First-principles data

high-pressure clinoenstatite (MgSiO3) [C2/c] was studied in HSE06+BSE, where its n at 589 nm including e–h interaction equals 1.718. In the lab, MgSiO3 (enstatite) shows a refractive index of 1.65 (approximate average index).

orthorhombic intermetallic AlSnCu [Ima2] was studied in HSE06 hybrid DFT, where its bulk modulus B equals 82 GPa.

Within DFT (PBEsol), trigonal Cd<sub>4</sub>Hg<sub>2</sub>SSe<sub>5</sub> [P3m1] is found to have a V/N of 28 Å3/atom.

delafossite YCuO<sub>2</sub> [R-3m] (-2% uniaxial strain along [11-20]) was studied in DFT (PBEsol) (remark: without LO-TO splitting), where its highest-frequency Γ mode without LO–TO splitting equals 677 cm^-1.

Within HISS+SOC, hexagonal V<sub>2</sub>NSb [P6<sub>3</sub>/mmc] (on the lattice of V2NAs) (remark: doubtful: it relaxed to a cell whose proportions differ from the given one's by over 8%) is found to have a calculated bandgap of 0.0 eV.

cubic intermetallic IrIn [Pm-3m] was studied in DFT-LDA, where its V/N equals 16 Å3/atom.

Within DFT (PBEsol), tetragonal intermetallic Mo<sub>2</sub>NbRu<sub>2</sub>Cu [P4mm] is found to have a room-temperature resistivity of 32 μΩ cm.

hexagonal ScTeH [P-6m2] was studied in MS2, where its enthalpy of formation equals -1.1 eV/atom.

Within DD-r2SCANH, tetragonal strontium scandium oxide (Sr<sub>3</sub>Sc<sub>2</sub>O<sub>6</sub>) [I4/mmm] (on the lattice of Sr3Al2O6) is found to have a calculated bandgap of 5.1 eV.

TaV2N [C2/m] was studied in vdW-DF3-opt1, where its N(E) within ~0.2 eV of E<sub>F</sub> equals 0.593 states/eV per atom and its ⟨v<sub>F</sub>⟩ equals 3.212 10⁵ m/s.

Within r2SCAN+SOC, orthorhombic Cs<sub>2</sub>GeP<sub>2</sub> [Ibam] is found to have an enthalpy of formation of -0.5 eV/atom.

Within MS0, orthorhombic Mg<sub>5</sub>SeS<sub>2</sub>Te<sub>2</sub> [Imm2] is found to have a V/N of 27 Å3/atom.